{"compound": "(100)-oriented orthorhombic TiCuAl2 surface", "space_group": "Imm2", "system": "t_film = 6.8 Å", "method": "PBE", "mean nearest-neighbour (NN) spacing [angstrom]": 2.620, "film thickness (nucleus to nucleus) [angstrom]": 5.369, "closest atom–atom distance [angstrom]": 2.502}
{"compound": "(010)-oriented orthorhombic FeNiB surface", "space_group": "Ima2", "system": "t_film = 7.5 Å", "method": "PBEsol", "mean nearest-neighbour (NN) spacing [angstrom]": 2.029, "film thickness (nucleus to nucleus) [angstrom]": 6.519, "closest atom–atom distance [angstrom]": 1.916}
{"compound": "(110)-oriented orthorhombic RuPtAuCu surface", "space_group": "Pmm2", "system": "t_film = 4.5 Å", "method": "PBE", "mean nearest-neighbour (NN) spacing [angstrom]": 2.597, "film thickness (nucleus to nucleus) [angstrom]": 2.565, "closest atom–atom distance [angstrom]": 2.392}
{"compound": "(001)-oriented trirutile CoTa2O6 surface", "system": "t_film = 18.0 Å", "method": "r2SCAN", "mean nearest-neighbour (NN) spacing [angstrom]": 1.938, "film thickness (nucleus to nucleus) [angstrom]": 17.53, "closest atom–atom distance [angstrom]": 1.871}
{"compound": "(100)-oriented orthorhombic ordered GaSe0.5S0.5 surface", "space_group": "Pmn21", "system": "t_film = 3.7 Å", "method": "PBEsol", "mean nearest-neighbour (NN) spacing [angstrom]": 2.362, "film thickness (nucleus to nucleus) [angstrom]": 2.709, "closest atom–atom distance [angstrom]": 2.291}
{"compound": "(100)-oriented orthorhombic In2GaP3 surface", "space_group": "Imm2", "system": "t_film = 8.0 Å", "method": "LDA", "mean nearest-neighbour (NN) spacing [angstrom]": 2.387, "film thickness (nucleus to nucleus) [angstrom]": 6.541, "closest atom–atom distance [angstrom]": 2.302}
{"compound": "monoclinic TiSnSSe3", "space_group": "Cm", "system": "2D form, number of layers: 3", "method": "PBE+D3(BJ)", "mean nearest-neighbour (NN) spacing [angstrom]": 2.543, "thickness between the outermost atoms [angstrom]": 15.18, "mean interlayer distance [angstrom]": 5.986}
{"compound": "(11-20)-oriented trigonal PtSeTe surface", "space_group": "P3m1", "system": "t_film = 5.9 Å", "method": "PBEsol", "mean nearest-neighbour (NN) spacing [angstrom]": 2.511, "film thickness (nucleus to nucleus) [angstrom]": 3.781, "closest atom–atom distance [angstrom]": 2.420}
{"compound": "(0001)-oriented hexagonal Mn3Ir surface", "space_group": "P63/mmc", "system": "t_film = 5.9 Å", "method": "LDA", "remark": "doubtful", "mean nearest-neighbour (NN) spacing [angstrom]": 2.374, "film thickness (nucleus to nucleus) [angstrom]": 3.876, "closest atom–atom distance [angstrom]": 2.341}
{"compound": "(11-20)-oriented trigonal CdSiCS surface", "space_group": "P3m1", "system": "t_film = 10.0 Å", "method": "PBEsol", "mean nearest-neighbour (NN) spacing [angstrom]": 2.035, "film thickness (nucleus to nucleus) [angstrom]": 9.662, "closest atom–atom distance [angstrom]": 1.781}
{"compound": "Ga2Al3As5", "space_group": "Cm", "system": "(11-20) surface, 4.0 Å film", "method": "r2SCAN", "mean nearest-neighbour (NN) spacing [angstrom]": 2.386, "film thickness (nucleus to nucleus) [angstrom]": 2.470, "closest atom–atom distance [angstrom]": 2.383}
{"compound": "(010)-oriented orthorhombic Ag2CuAl2 surface", "space_group": "Immm", "system": "t_film = 3.9 Å", "method": "PBE", "mean nearest-neighbour (NN) spacing [angstrom]": 2.614, "film thickness (nucleus to nucleus) [angstrom]": 2.325, "closest atom–atom distance [angstrom]": 2.546}